Computed values

compound, symmetry, system, method, remark, result
Ru2Al3, I4/mmm, "La on Al's site, the lowest of the inequivalent sites, rich limits set by the pure elements or spontaneous vacancies, ignoring other compounds", RPBE on r2SCAN geometries, not checked against measurements, "solution energy (Ru-rich, La from bulk La) 1.96 eV; solution energy (Al-rich, La from bulk La) 3.09 eV"
reaction Sc(Me-amd)Cp2* → Sc(cyclo[CCHCHCHCH])(Me-amd)(Cp)* + H* on Al/Sc-terminated Al3Sc(111) precovered with 2.5 CH3CH(CH2)CH3 per nm², -, "2.03 nm² cell, Me-amd: N,N'-dimethylacetamidinate", harmonic transition-state theory on r2SCAN+rVV10//rev-vdW-DF2, "the same calculation in rev-vdW-DF2 missed its lab check on clean surfaces' barriers; any barrier to entering the layer is left out; may be too fast, as any rise to the separated fragments isn't counted", "log10 of the reaction probability per collision from the gas (300 °C, if the layer doesn't block it) -5.5"
zinc-blende InP, F-43m, "C on P's site next to P on In's site, charge +1, C3v symmetry", RPBE at r2SCAN's lattice, further local modes may be missing, "bond length C-P (at the defect, 64-site cell, one k-point) 1.800 Å"
reaction SiH3N(CH3)2* → N(CH3)2* + SiH3* on Si-terminated CoSi2(111) precovered with 3.6 N(CH3)2 per nm², -, in-plane cell area 1.12 nm², optB88-vdW//rev-vdW-DF2, "the same calculation in rev-vdW-DF2 missed its lab check on clean surfaces' barriers; the barrier may be too high, as the path starts above the reactants' lowest state; the layer rearranges into a higher form than its reference, and a lower one may exist; the path may rise further; a lower path may have been missed; only an estimate, as no saddle converged", activation barrier from the adsorbed reactant 1.71 eV; energy of the transition state relative to the gas-phase reactant 1.11 eV
"F/Si(100)-(2×1) (1 ML, one F per dimer atom)", -, "N atom (in C2H6N; bonded to 2 C, and to Si of the surface) of reacted Ti(NMe2)4 (split into C6H18FN3Ti (with F from the slab, with no bond to the surface) and C2H6N (on Si)), surface coverage 0.85 nm⁻²", PBEsol ΔSCF on r2SCAN+rVV10 geometries, "its lab check passed, but had no case like this; other products may be lower", "core-level N 1s binding energy (from the vacuum level of the adsorbate-free surface, calibrated to one measured line) 404.30 eV"
"aqueous cleavage of the Zn-O bond of Zn(OH)(H2O)2-OGa(OH)2(H2O) (a cluster model of an oxide of In, Ga, Zn or Sn, such as IGZO or ITO) by HF with H3O⁺", -, "explicit solvation by 3 extra waters, 1 molar etchant in preassociated form, bond from metal to entering group formed first", ωB97M-V/SMD//B3LYP-D4, "this method missed its lab check; includes the metal's uptake of water; the metal may hold too few waters; forms with a further bridge, which can be much lower, were left out", "Gibbs energy of the reactant complex relative to the separated reactants (25 °C) -89.6 kJ/mol; Gibbs energy of the first transition state relative to the separated reactants (Zn-F forms, 25 °C) -58.5 kJ/mol; Gibbs energy of the intermediate relative to the separated reactants (with the bond whole and a new group other than water on the metal, 25 °C) -83.7 kJ/mol; Gibbs energy of the product complex relative to the separated reactants (25 °C) -79.8 kJ/mol"
corundum (Al₂O₃), -, "Y_{Al}-Y_{Al} pair, charge 0, atom: Y with 7 O at 2.06 to 3.04 Å, part of the defect", PBEsol ΔSCF on r2SCAN geometries, "such values missed their lab check, which had only other elements", core-level Y 3d binding-energy shift (relative to Y on Al's site at charge 0) -0.03 eV
single magnesium adatom at a close-packed step of Cu(100), -, -, RPBE, -, energy at the step's foot relative to the terrace -0.398 eV
chd* → cyclo[CH₂CHCHCHCHCH]* + H* over rhodium (111) precovered with 3.0 PF₃ adsorbates per nm², -, "1.01 nm² cell, chd: 1,3-cyclohexadiene", rev-vdW-DF2, the saddle is mainly another motion than the bond's breaking, C-H distance in the transition state (breaking bond) 1.13 Å; magnitude of the transition state's imaginary frequency (rigid slab) 167 cm-1; net Bader charge on the adsorbate in the transition state 0.08 e; zero-point correction to the forward barrier -0.03 eV
reaction Cu(Me-amd)* → Cu* + Me-amd* on Al-terminated θ-CuAl2(001) precovered with 21.9 Cu per nm², -, "1.46 nm² cell, Me-amd: N,N'-dimethylacetamidinate", rev-vdW-DF2, "the layer has a lower arrangement that the search missed; the barrier may be too high, as the path starts above the reactants' lowest state; the surface itself rearranges; counts from the reactant's rearranged layer; the top may be too high, as its layer is in a higher form than the reactant's; the layer is metastable", Cu-N distance in the transition state (breaking bond) 2.88 Å; magnitude of the transition state's imaginary frequency (rigid slab) 46 cm-1; net Bader charge on the adsorbate in the transition state -0.57 e; zero-point correction to the forward barrier -0.02 eV
"Ge(100)-(2×1), with one OH and one H on each dimer, and every OH on the same side of the row", -, "Si atom (in ClH2Si; bonded to 2 H and Cl, and to O of the surface) of the adsorbed product of the step O-H* + SiH2Cl2 → O-SiH2Cl* + HCl, coverage 0.78 per nm²", PBEsol ΔSCF on r2SCAN+rVV10 geometries, not checked against measurements; the product may have lower forms, core-level Si 2p3/2 binding-energy shift (relative to Si bonded to 2 H and 2 Cl in gaseous SiH2Cl2) -2.23 eV
V_In near the interface of coherently strained In₀.₅Ga₀.₅As on InP(001), -, "2.2 Å from interface 1 on the In₀.₅Ga₀.₅As side, site with 4 As neighbors", HSE, one site in one model; the defect moves or rebonds away from this site; this method missed its lab check, isotropic In-115 hyperfine coupling of the atom with the most spin (charge state +2) 733.2 MHz
TaSi₂, P6₂22, "Nb diffusion via vacancies, substitutional on the Ta site, paired with V_Ta", PBEsol on r2SCAN geometries, not checked against measurements; an upper bound; activation energies built on it missed their lab check, migration barrier (along [001]) 5.55 eV; upper bound on the migration barrier (in all three dimensions) 5.57 eV; top of the highest hop in which the guest moves (above the lowest guest-vacancy pair) 5.36 eV
amorphous In-Ga-Zn oxide (In:Ga:Zn = 3:1:1), -, "O atom (bonded to 2 In and 1 Ga; 2.42 Å from the defect) at interstitial H (charge +1; as a hydroxyl; nearest metals Zn at 2.3 Å, In at 2.6 Å, In at 2.6 Å, In at 2.6 Å and In at 3.0 Å)", HSE06 on r2SCAN geometries, "such values missed their lab check; a learned potential made the glass; the structure isn't a minimum in HSE06; includes a lasting rearrangement of the glass; the sign means little, as η is near 1", quadrupole coupling C_Q of ¹⁷O 4.93 MHz
bare TiN(100), -, "surface Ti atom (bonded to H and 5 N; 0.1 Å above the adsorbate-free surface's top heavy atom; one of 2 alike) beside the adsorbed product of the step H2 → H* + H* (H2 dissociates at a bond to H), coverage 0.86 per nm²", r2SCAN+rVV10, the product may have lower forms, bond length Ti-H 1.74 Å; shortest bond length Ti-N 2.12 Å; longest bond length Ti-N 2.23 Å
dissociation of adsorbed IrH(CO)₄ to adsorbed IrH(CO)₃ and CO on the Ir(111) surface with NH preadsorbed at a coverage of 5.8 nm⁻², -, in-plane cell area 1.03 nm², rev-vdW-DF2, "this method missed its lab check on clean surfaces' barriers; the layer rearranges into a higher form than its reference, and a lower one may exist; an adsorbed state may be short-lived; an earlier saddle may be higher", activation barrier from the adsorbed reactant 0.10 eV
AlN(101̄0) with one NH₂ adsorbed at each top-layer Al site and one H at each top-layer N site, -, "Al atom (in CH6AlN2; bonded to N and C, and to 2 N of the surface) of the adsorbed product of the step N-AlMe2* + N2H4 → N-AlMe(NHNH2)* + CH4 (earlier: AlMe3 monomer binds at N-H and loses Me as CH4), surface coverage 1.08 nm⁻²", PBEsol ΔSCF on r2SCAN+rVV10 geometries, "its lab check passed, but had no case like this; the product may have lower forms", core-level Al 2p3/2 binding-energy shift (relative to the substrate's own line) -0.09 eV
A-type La₂O₃, -, "N_{O}-Al_{La} pair, charge 0, spin 1/2, on the O site with 6 La at a mean 2.73 Å, about Cs symmetry, nucleus: Al with 4 O at 1.79 to 1.81 Å, part of the defect, 3.57 Å from the atom with the most spin", PBEsol on HSE06 geometries, this charge is never the stable one; the isotropic part lacks core polarization, isotropic ²⁷Al hyperfine coupling a -1.45 MHz; axial ²⁷Al hyperfine coupling b (A∥ = a + 2b) 0.41 MHz
wurtzite GaN with Ca on 18.8% of the cation sites and compensating vacancies on 6.25% of the N sites, -, "fully relaxed, single Ga₃₉Ca₉N₄₅ SQS", GGA-PBEsol, the same calculation in HSE06 missed its lab check, calculated band gap (counting any defect levels) 0.42 eV
HfZrO₄, Pc, "Ta_{Hf}-Al_{Zr} pair, polar orthorhombic phase, Hf and Zr in alternate (001) planes, charge -1, spin 1/2, about C1 symmetry, nucleus: Zr with 7 O at 2.05 to 2.31 Å, 3.43 Å from the atom with the most spin", DD-PBE0 on HSE06 geometries, -, net spin on the atom (in its Voronoi cell) 0.007 electrons
α-In₂Se₃-type monolayer of Ga₂Se₂Te (Se-Ga-Se-Ga-Te from the bottom), -, "uniform switching at fixed lattice from fourfold-below, sixfold-above, s = path length summed over all atoms, polar form having its fourfold metal below", r2SCAN+rVV10, "not checked against measurements; the gap closes away from the polar form, so it's sensitive to the k-mesh", energy relative to the start at s = 2.52 Å -7.9 meV per 5-atom cell; energy relative to the start at s = 2.83 Å 11.2 meV per 5-atom cell; energy relative to the start at s = 3.24 Å 30.3 meV per 5-atom cell; energy relative to the start at s = 3.64 Å 42.4 meV per 5-atom cell; energy relative to the start at s = 4 Å 39.8 meV per 5-atom cell; energy relative to the start at s = 4.35 Å 29.0 meV per 5-atom cell
α-cristobalite SiO₂(101) with a single-silanol density of 4.9 nm⁻², -, "reaction Zn-O-H* + Sn(NMe2)4 → Zn-O-Sn(NMe2)3* + HNMe2 (next cycle's ligand exchange; following O-H* + ZnMe2 → O-ZnMe* + CH4 and then O-ZnMe* + H2O → O-Zn(OH)* + CH4; the grafted Zn is bonded to one O and one OH of the surface), in-plane supercell area of 1.63 nm²", transition-state theory on rev-vdW-DF2//r2SCAN+rVV10, r2SCAN+rVV10 missed its lab check on barriers; the barrier may be largely the molecule's release from another site; the products lie above the transition state, "log10 of the rate constant of crossing the barrier in s⁻¹ (from the adsorbed state, 100 °C) 8.5; log10 of the rate constant of crossing the barrier in s⁻¹ (from the adsorbed state, 200 °C) 9.3; log10 of the rate constant of crossing the barrier in s⁻¹ (from the adsorbed state, 300 °C) 9.8; log10 of the rate constant of crossing the barrier in s⁻¹ (from the adsorbed state, 400 °C) 10.2"
Si/Sn co-doped orthorhombic Pbcn HfO₂ with 6.25% Si and 6.25% Sn on the cation sites, -, "fully relaxed, single Hf₂₈Si₂Sn₂O₆₄ SQS", HSE06 on r2SCAN+rVV10 geometries, not checked against measurements; the polar phase is strongly distorted, energy relative to the polar Pca21 phase -32.1 meV per formula unit
β-Si₃N₄(0001) functionalized with NH₂ at 6.0/nm² and NH at 6.0/nm², -, "band of the rock of NH2 bonded to Si (the highest in wavenumber of 3 such; one mode per cell) at the reacting site after the step N-H* + Hf(NEtMe)4 → N-Hf(NEtMe)3* + HNEtMe, in-plane cell area of 1.5 nm²", GGA-PBEsol, "not checked against measurements; the product may have lower forms; rough, from few k-points", "infrared intensity (per cell, summed over both in-plane directions) 160 km/mol"
amorphous InGaZnO4 of low density (5.24 g/cm³), -, "O atom (bonded to 1 Ga and 2 Zn; 3.24 Å from the defect) at an O vacancy with one H 3.1 Å away (charge -1; as H on metal; the missing O was bonded to 1 In, 2 Ga and 1 Zn; the metals nearest to the vacant site are Zn at 1.6 Å, In at 2.0 Å, Ga at 2.3 Å, In at 3.2 Å and Ga at 3.4 Å)", r²SCAN, "such values missed their lab check; a learned potential made the glass; it may ionize in a larger cell; metals trap two of the electrons, and in HSE06 such forms are almost never as stable as charge +1", quadrupole coupling C_Q of ¹⁷O 3.89 MHz; field-gradient asymmetry η 0.39
amorphous InGaZnO_x (In/Ga/Zn molar ratio 2/1/1), -, "O atom (neighbours Ga at 1.86 Å (which has 4 O), Ga at 1.95 Å (5 O), Ga at 1.97 Å (4 O)), defect-free, melt-quenched sample 7, broadened by 1 eV, energy scale aligned to the experimental peak of ZnO", r2SCAN with half a core hole, not checked against measurements; a learned potential made the glass, peak cross-section of the O K-edge absorption (the only peak) 1.28 Mb
bare NiAl(110) surface, -, "ordered monolayer of the carboxylic acid C12H22O2 (R-COOH → RCOO* + ½ H2, R = undec-10-enyl), grafting density 3.46 molecules/nm², 2 per simulation cell", rev-vdW-DF2, -, number of gauche bonds in the tails 0 per cell; mean number of bonds to the surface 2 per molecule; mean bond length from the molecule's O to the surface's Al 1.90 Å
zinc-blende GaP, -, "Ga_{P} defect, μ_tot(q = -1) = 1 μB, μ_tot(q = -2) = 0 μB", r²SCAN, such energies were too low in their lab check, vertical emission energy if radiative (electron capture at charge -1) 0.64 eV; vertical photoionization energy (electron release from charge -2) 1.10 eV; vertical emission energy if radiative (hole capture at charge -2) 0.75 eV; vertical photoionization energy (hole release from charge -1) 1.21 eV
vapor-phase conversion of CuCl into CuHBrCl via HBr oxidative addition, -, -, PW6B95-D3(BJ)//ωB97X-D3(BJ), the same calculation in ωB97M-V missed its lab check on activation energies, "activation enthalpy at 298 K (from separated reactants, triplet path) 218.3 kJ/mol"
4H-SiC, P63mc, "Cl on C's site next to Ti on Si's site, 4H polytype, charge +1, spin 1, on the quasi-cubic site of C and the quasi-cubic site of Si, about Cs symmetry, nucleus: C with 4 Si at 1.86 to 1.89 Å, 6.72 Å from the atom with the most spin, mean of 2 alike", PBEsol on HSE06 geometries, the ground state is unsure, isotropic ¹³C hyperfine coupling a 19.0 MHz; axial ¹³C hyperfine coupling b (A∥ = a + 2b) 0.54 MHz; net spin on the atom (in its Voronoi cell) 0.016 electrons
β-Ga2O3 (C2/m) with Ta on 4.17% of the Ga sites (1.6×10²¹ cm⁻³), -, "periodic array of neutral dopants, site beside 6 O, at the undoped r2SCAN lattice, site symmetry m, no spin-orbit coupling", r²SCAN, the same calculation in HSE06 missed its lab check, calculated change in the band gap on doping (between the host-like band edges) 0.090 eV
P on W's site in amorphous Ta40W35Si25, -, mean over sites, RPBE on r2SCAN geometries, not checked against measurements; a learned potential made the glass; only 1 site gave a value; sites were chosen for an easy hop of the host's atom, binding energy to a neighbouring W vacancy (positive if they attract) 0.52 eV; activation energy of the vacancy hop relative to W's own (barrier difference less binding) -1.66 eV